First-principles data

Task: estimate the r²SCAN result for CuF7GaNa2 in Imma, orthorhombic.
Answer: density 3.82 g/cm³, energy above competing phases 14 meV/atom and cohesive energy 4.04 eV/atom

Task: estimate the r²SCAN result for InMnPt in P63/mmc, hexagonal.
Answer: density 11.61 g/cm³, energy above competing phases 95 meV/atom, cohesive energy 4.26 eV/atom and states at Fermi level 0.32 per eV per atom

When ZrSiS (P4/nmm) is measured, the density is 4.91 g/cm³ (tetragonal, directly measured density).
Q: What does r2SCAN+rVV10 give for ZrSiS in P4/nmm?
A: The density is 4.94 g/cm³, the energy above competing phases is -118 meV/atom, the cohesive energy is 6.02 eV/atom and the states at Fermi level is 0.12 per eV per atom.

Task: estimate the r²SCAN result for F2LiNa in R-3m, rhombohedral.
Answer: density 2.82 g/cm³, energy above competing phases 40 meV/atom and cohesive energy 4.12 eV/atom